| Formula | Space group | System | Method | Remark | Result |
|---|---|---|---|---|---|
| C3HfRu9Zr2 | P-3m1, #164 | - | MS1 | - | DOS within ~0.4 eV of E_F 0.302 states/eV per atom |
| Bi3InSe6 | Cm, #8 | substitutional hafnium on the bismuth site (site 1 of 3), 1/9 substitution | r2SCAN+D3(BJ)-ATM | doubtful | substitution energy -2.25 eV |
| 1T-titanium disulphide | P-3m1, #164 | substitutional platinum on the titanium site, 1/9 substitution | rVV10 | - | substitution energy 3.46 eV |
| AsAu2Ba2Sn | P-6m2, #187 | neutral arsenic vacancy, cell size N_atoms = 24 | MS0 | doubtful | DOS within ~0.4 eV of E_F 0.404 states/eV per atom |
| C2TaTi3 | P6_3/mmc, #194 | substitutional fluorine on the carbon site, 1/16 substitution | r²SCAN | - | substitution energy -2.30 eV |
| PbS5Sr4 | I4/mmm, #139 | substitutional oxygen on the sulfur site (next to 6 Sr), 1/25 substitution | LDA | doubtful: it includes the strain energy of another functional's geometry | substitution energy -0.59 eV |
| CaInN | P4/nmm, #129 | (100) face, 10.9 Å thick film | PBEsol | - | DOS within ~0.2 eV of E_F 0.155 states/eV per atom |
| F7SrTa | P2_1/m, #11 | (010) face, 14.4 Å thick film | HSE12s | - | electron affinity 3.40 eV |
| TiSi3O8 | P3m1 | - | HSE06 | - | ΔE_f -3.01 eV per atom |
| LaLu2NbO7 | Cmcm | - | HSE06 | - | mean bond length at the Lu site for 4-fold coordination 2.228 Å |
| Mg3CdS3Se | Pmmm | - | MACE-MPA-0 (machine-learned potential) | - | volume 19.4 Å³ per atom |
| iridium | - | yttrium substitutional, 1/27 substitution | r²SCAN | - | substitution energy -0.44 eV |
| KMgCuS2 | P2/c | neutral Cu vacancy, 40-atom cell, from the pure elements | PBEsol | doubtful: it relaxed to a cell whose proportions differ from the given one's by over 8% | defect formation energy 1.32 eV |
| Ni3SbSn2 | Cmcm, #63 | (110) face, 5.9 Å thick film | HSEsol | doubtful: it includes the strain energy of another functional's geometry | γ_surf 1.38 J/m^2 |
| Hf3RhCo2Al3 | P31m | neutral Al vacancy, 27-atom cell | PBEsol | - | DOS within ~0.4 eV of E_F 0.661 states/eV per atom |
| Cr3Hf2W | R-3m, #166 | neutral chromium vacancy, 24 atoms per supercell, pure elements as reference | LDA | doubtful: it includes the strain energy of another functional's geometry | defect formation energy 3.72 eV |